Calculations on the reaction NH* → H* + N* on Al/Ni-terminated NiAl(110) precovered with 10.7 O per nm² (slab area 0.94 × 10⁻¹⁴ cm² per cell) with optB88-vdW//rev-vdW-DF2 (remark: the same calculation in rev-vdW-DF2 missed its lab check on clean surfaces' barriers; the surface itself rearranges) yield a reverse activation barrier from the separately adsorbed products of 1.11 eV and an energy of the transition state less that on the clean surface, both relative to the gas of -0.47 eV.
Calculations on the reaction Mo(C6H6)(CO)3* → Mo(cyclo[CCHCHCHCHCH])(CO)3* + H* on Mo(110) precovered with 11.4 O per nm² (slab area 1.75 × 10⁻¹⁴ cm² per cell) with r2SCAN+rVV10//rev-vdW-DF2 (remark: the same calculation in rev-vdW-DF2 missed its lab check on clean surfaces' barriers; the layer has a lower arrangement that the search missed; the layer rearranges into a higher form than its reference, and a lower one may exist) yield a reverse activation barrier from the separately adsorbed products of 1.11 eV and an energy of the transition state relative to the gas-phase reactant of -0.48 eV.
Calculations on the surface reaction SiH2Cl2(ads) → SiHCl2(ads) + H(ads) on Co/Si-terminated CoSi(100) initially covered with 8.5 Cl adatoms per nm² (slab area 1.17 × 10⁻¹⁴ cm² per cell) with r2SCAN+rVV10//rev-vdW-DF2 (remark: the same calculation in rev-vdW-DF2 missed its lab check on clean surfaces' barriers; the surface itself rearranges; the energy of spin polarization is rev-vdW-DF2's; the layer rearranges into a higher form than its reference, and a lower one may exist; the products may have a lower form, or attract; getting through the layer probably has a higher barrier; the slab's lower magnetic state isn't used; the top lies below the separated reactants or products) yield a reverse activation barrier from the separately adsorbed products of -0.25 eV.
With r2SCAN+rVV10//rev-vdW-DF2, we obtain for the reaction SiH4* → SiH3* + H* on Rh(111) precovered with 1.3 acac per nm² (1.57 nm² cell, acac: acetylacetonate) (remark: the same calculation in rev-vdW-DF2 missed its lab check on clean surfaces' barriers; a bond is so stretched that an adsorbate may be little more than its pieces; an adsorbed state may be short-lived; the path may rise further; only an estimate, as no saddle converged; the slab's lower magnetic state isn't used; further bonds break past the saddle) a reverse activation barrier from the separately adsorbed products of 2.99 eV.
Calculations on the reaction HF* → F* + H* on Si-terminated tetragonal MoSi2(112) precovered with 14.5 F per nm² (slab area 1.24 × 10⁻¹⁴ cm² per cell) with r2SCAN+rVV10//rev-vdW-DF2 (remark: the same calculation in rev-vdW-DF2 missed its lab check on clean surfaces' barriers; the surface itself rearranges; the layer has a lower arrangement that the search missed; the layer rearranges into a higher form than its reference, and a lower one may exist; may include a further rebuilding of the surface) yield a reverse activation barrier from the separately adsorbed products of 2.27 eV.
Calculations on the splitting of adsorbed O2 into 2 adsorbed oxygen atoms on the iridium (111) surface bearing 1.9 acetylacetonate groups per square nanometer (1.61 nm² cell, acac: acetylacetonate) with r2SCAN+rVV10//rev-vdW-DF2 (remark: the same calculation in rev-vdW-DF2 missed its lab check on clean surfaces' barriers; the barrier may be too high, as the path starts above the reactants' lowest state) yield a reverse activation barrier from the separately adsorbed products of 2.70 eV.
With rev-vdW-DF2, we obtain for the reaction H2* → 2 H* on Ru(0001) precovered with 2.9 tmm per nm² (1.02 nm² cell, tmm: trimethylenemethane) (remark: this method missed its lab check on clean surfaces' barriers) a reverse activation barrier from the separately adsorbed products of 0.61 eV, an energy of the transition state relative to the gas-phase reactant of -0.25 eV and an energy of the transition state less that on the clean surface, both relative to the gas of 0.24 eV.
With rev-vdW-DF2, we obtain for the reaction NH* + O* → OH* + N* on Si-terminated CoSi2(111) precovered with 5.4 SiCl per nm² (1.12 nm² cell) (remark: this method missed its lab check on clean surfaces' barriers; the products may have a lower form, or attract; only an estimate, as no saddle converged; the top lies below the separated reactants or products) a reverse activation barrier from the separately adsorbed products of -0.27 eV.